First-principles data

the reaction H2O* + Cl* → HCl* + OH* on Si-terminated C54-TiSi2(111) by RPBE//rev-vdW-DF2 → activation barrier with respect to the separately adsorbed reactants 0.28 eV